First-principles data

| Formula | Symmetry | Case | Theory | Remark | Result |
|---|---|---|---|---|---|
| bare GaP (110) surface | - | reaction GaCl3(g) → GaCl2* + Cl* (dissociative adsorption; GaCl2 goes to the P atom and Cl to the Ga atom) at two bonded surface atoms (bare Ga and bare P), 1.25 nm² surface cell | r2SCAN+rVV10 | not checked against measurements | pre-reaction adsorption energy (negative = energetically favorable) -2.49 eV; ΔE from reactants at infinite separation to product -1.86 eV |
| monoclinic HfO2 | P21/c | Ta on Hf's site next to Y on Hf's site, charge -1, spin 1/2, about C1 symmetry, nucleus: Hf with 7 O at 2.01 to 2.28 Å, 3.4 Å from the atom with the most spin | PBEsol on HSE06 geometries | hardly checked against measurements for such a metal; the isotropic part lacks core polarization | isotropic hyperfine coupling constant of ¹⁷⁷Hf 3.00 MHz; dipolar ¹⁷⁷Hf hyperfine coupling constant T (A∥ = a_iso + 2T) 0.69 MHz |
| cubic Cu | Fm3̄m | decohesion at a (111) layer of bismuth atoms substituting for copper, Bi coverage of the plane 18.09 atoms nm⁻² or 1 per primitive 1×1 cell, no net cell charge, cleavage through a 2.06 Å interlayer gap | r2SCAN+rVV10 on r2SCAN geometries | the same calculation in r2SCAN missed its lab check; the guests by themselves already part the crystal | change in relaxed work of separation per Bi atom (bulk-to-surface segregation energy, negative if embrittling) -0.77 eV; relative change in relaxed cleavage energy compared with the pristine crystal -59.9 % |
| surface step SiBr₂N(CH₃)₂* → N(CH₃)₂* + SiBr₂* on silicon/titanium-terminated C54-TiSi₂(131), cell axes a < b < c | - | - | r2SCAN+rVV10//rev-vdW-DF2 | the same calculation in rev-vdW-DF2 missed its lab check; a bond is so stretched that an adsorbate may be little more than its pieces; only an estimate, as no saddle converged; a reactant or product has no intact minimum; further bonds break past the saddle | intrinsic activation energy of the surface step, from the adsorbed reactant 0.88 eV |